Task: estimate the DFT-r2SCAN result for orthorhombic Ba<sub>3</sub>SrCa [Cmcm, No. 63].
Answer: mean Bader basin volume (Ba) 52.9 Å³, mean Bader basin volume (Sr) 64.9 Å³ and mean Bader basin volume (Ca) 70.2 Å³

Task: estimate the DFT-r2SCAN result for BaCu2Ga3 [Cmcm].
Answer: mean Bader basin volume (Ba) 25.7 Å³, mean Bader basin volume (Cu) 15.0 Å³ and mean Bader basin volume (Ga) 18.7 Å³

Q: What does r²SCAN+U+rVV10 give for triclinic Ni(PF<sub>6</sub>)<sub>2</sub> [P-1, No. 2]?
A: The mean Bader basin volume (Ni) is 8.8 Å³, the mean Bader basin volume (P) is 2.2 Å³ and the mean Bader basin volume (F) is 12.3 Å³.

Task: estimate the DFT-r2SCAN result for Sc2PtGe2 [C2/m].
Answer: mean Bader basin volume (Sc) 11.6 Å³, mean Bader basin volume (Pt) 24.6 Å³ and mean Bader basin volume (Ge) 21.7 Å³

Task: estimate the r²SCAN+rVV10 result for orthorhombic Sr<sub>2</sub>CaBi<sub>2</sub> [Ibam, No. 72].
Answer: mean Bader basin volume (Sr) 24.1 Å³, mean Bader basin volume (Ca) 16.9 Å³ and mean Bader basin volume (Bi) 66.1 Å³

Task: estimate the DFT-r2SCAN result for tetragonal MgAu<sub>4</sub>Zn<sub>3</sub> [P4/mmm, No. 123].
Answer: mean Bader basin volume (Mg) 5.4 Å³, mean Bader basin volume (Au) 21.9 Å³ and mean Bader basin volume (Zn) 11.7 Å³

Task: estimate the DFT-r2SCAN result for monoclinic Cd<sub>2</sub>Si<sub>2</sub>As<sub>3</sub>P [C2, No. 5].
Answer: mean Bader basin volume (Cd) 22.0 Å³, mean Bader basin volume (Si) 12.4 Å³, mean Bader basin volume (As) 29.5 Å³ and mean Bader basin volume (P) 28.4 Å³

Task: estimate the DFT-r2SCAN result for CsSrRhF6 [Imma].
Answer: mean Bader basin volume (Cs) 36.2 Å³, mean Bader basin volume (Sr) 16.9 Å³, mean Bader basin volume (Rh) 12.4 Å³ and mean Bader basin volume (F) 15.5 Å³

Q: What does r²SCAN+rVV10 give for monoclinic H<sub>5</sub>IO<sub>6</sub> [P2<sub>1</sub>/c, No. 14]?
A: The mean Bader basin volume (H) is 1.5 Å³, the mean Bader basin volume (I) is 8.4 Å³ and the mean Bader basin volume (O) is 15.2 Å³.

Task: estimate the DFT-r2SCAN result for monoclinic Ca<sub>2</sub>Cu<sub>2</sub>Sn [C2/c, No. 15].
Answer: mean Bader basin volume (Ca) 14.7 Å³, mean Bader basin volume (Cu) 22.3 Å³ and mean Bader basin volume (Sn) 35.3 Å³

Task: estimate the r²SCAN+rVV10 result for BaAl2SnS6 [C2/c].
Answer: mean Bader basin volume (Ba) 25.2 Å³, mean Bader basin volume (Al) 5.2 Å³, mean Bader basin volume (Sn) 16.0 Å³ and mean Bader basin volume (S) 30.8 Å³

Q: What does DFT-r2SCAN give for tetragonal YAg<sub>6</sub>Ga<sub>2</sub> [P4/mmm, No. 123]?
A: The mean Bader basin volume (Y) is 17.1 Å³, the mean Bader basin volume (Ag) is 18.6 Å³ and the mean Bader basin volume (Ga) is 19.1 Å³.

Task: estimate the r²SCAN+rVV10 result for NaInCl3 [R3].
Answer: mean Bader basin volume (Na) 9.3 Å³, mean Bader basin volume (In) 22.3 Å³ and mean Bader basin volume (Cl) 33.6 Å³

Q: What does DFT-r2SCAN give for Rh4ZnGa3 [Pmmm]?
A: The mean Bader basin volume (Rh) is 16.2 Å³, the mean Bader basin volume (Zn) is 10.4 Å³ and the mean Bader basin volume (Ga) is 10.7 Å³.

Task: estimate the DFT-r2SCAN result for orthorhombic Sr<sub>3</sub>Mg<sub>3</sub>Sn<sub>8</sub> [Immm, No. 71].
Answer: mean Bader basin volume (Sr) 21.5 Å³, mean Bader basin volume (Mg) 11.3 Å³ and mean Bader basin volume (Sn) 38.8 Å³

Task: estimate the r²SCAN+rVV10 result for K3Ac3ZrS8 [R-3m].
Answer: mean Bader basin volume (K) 21.8 Å³, mean Bader basin volume (Ac) 25.4 Å³, mean Bader basin volume (Zr) 13.0 Å³ and mean Bader basin volume (S) 36.1 Å³

Task: estimate the DFT-r2SCAN result for Y4Ag2GaAl [R-3m].
Answer: mean Bader basin volume (Y) 17.3 Å³, mean Bader basin volume (Ag) 29.1 Å³, mean Bader basin volume (Ga) 32.0 Å³ and mean Bader basin volume (Al) 30.6 Å³

Q: What does r²SCAN+rVV10 give for orthorhombic Se [P2<sub>1</sub>2<sub>1</sub>2<sub>1</sub>, No. 19]?
A: The mean Bader basin volume (Se) is 31.2 Å³.

Task: estimate the DFT-r2SCAN result for Rb4K3F8 [C2/m].
Answer: mean Bader basin volume (Rb) 25.5 Å³, mean Bader basin volume (K) 21.0 Å³ and mean Bader basin volume (F) 18.9 Å³

Task: estimate the DFT-r2SCAN result for triclinic LiMoS<sub>2</sub> [P-1, No. 2].
Answer: mean Bader basin volume (Li) 3.4 Å³, mean Bader basin volume (Mo) 12.9 Å³ and mean Bader basin volume (S) 22.7 Å³

Q: What does DFT-r2SCAN give for α-quartz GeO<sub>2</sub> [P3<sub>1</sub>21, No. 152]?
A: The mean Bader basin volume (Ge) is 7.7 Å³ and the mean Bader basin volume (O) is 16.6 Å³.

Q: What does DFT-r2SCAN give for monoclinic LaMnOSe<sub>2</sub> [C2/m, No. 12]?
A: The mean Bader basin volume (La) is 19.4 Å³, the mean Bader basin volume (Mn) is 10.8 Å³, the mean Bader basin volume (O) is 12.8 Å³ and the mean Bader basin volume (Se) is 27.4 Å³.

Task: estimate the DFT-r2SCAN result for ThRhSiH [P4/nmm].
Answer: mean Bader basin volume (Th) 21.2 Å³, mean Bader basin volume (Rh) 17.9 Å³, mean Bader basin volume (Si) 16.5 Å³ and mean Bader basin volume (H) 7.4 Å³

Task: estimate the r²SCAN+U result for triclinic Rb<sub>2</sub>NiPu<sub>3</sub>O<sub>12</sub> [P-1, No. 2].
Answer: mean Bader basin volume (Rb) 30.6 Å³, mean Bader basin volume (Ni) 8.4 Å³, mean Bader basin volume (Pu) 13.6 Å³ and mean Bader basin volume (O) 15.9 Å³

Task: estimate the DFT-r2SCAN result for hexagonal Y<sub>2</sub>ScZn<sub>6</sub> [P6/mmm, No. 191].
Answer: mean Bader basin volume (Y) 16.1 Å³, mean Bader basin volume (Sc) 12.7 Å³ and mean Bader basin volume (Zn) 21.1 Å³

Task: estimate the DFT-r2SCAN result for hexagonal Y<sub>3</sub>Pt<sub>2</sub>Zn<sub>3</sub> [P-62m, No. 189].
Answer: mean Bader basin volume (Y) 15.5 Å³, mean Bader basin volume (Pt) 27.6 Å³ and mean Bader basin volume (Zn) 22.1 Å³

Q: What does DFT-r2SCAN give for triclinic W<sub>6</sub>Mo<sub>5</sub>Mn [P-1, No. 2]?
A: The mean Bader basin volume (W) is 16.6 Å³, the mean Bader basin volume (Mo) is 15.2 Å³ and the mean Bader basin volume (Mn) is 11.7 Å³.

Q: What does r²SCAN+rVV10 give for Na3AmCl6 [R3]?
A: The mean Bader basin volume (Na) is 9.2 Å³, the mean Bader basin volume (Am) is 19.9 Å³ and the mean Bader basin volume (Cl) is 35.0 Å³.

Task: estimate the DFT-r2SCAN result for monoclinic V<sub>2</sub>RhIrGe<sub>2</sub> [Pm, No. 6].
Answer: mean Bader basin volume (V) 10.5 Å³, mean Bader basin volume (Rh) 19.8 Å³, mean Bader basin volume (Ir) 22.4 Å³ and mean Bader basin volume (Ge) 16.6 Å³

Q: What does r²SCAN+U+rVV10 give for MoBr2Cl2 [C2/m]?
A: The mean Bader basin volume (Mo) is 13.3 Å³, the mean Bader basin volume (Br) is 31.0 Å³ and the mean Bader basin volume (Cl) is 29.3 Å³.

Q: What does DFT-r2SCAN give for filled skutterudite ThRu<sub>4</sub>P<sub>12</sub>?
A: The mean Bader basin volume (Th) is 19.9 Å³, the mean Bader basin volume (Ru) is 14.8 Å³ and the mean Bader basin volume (P) is 15.3 Å³.

Task: estimate the DFT-r2SCAN result for Sc3HfCu2 [P4/mmm].
Answer: mean Bader basin volume (Sc) 12.4 Å³, mean Bader basin volume (Hf) 31.2 Å³ and mean Bader basin volume (Cu) 22.9 Å³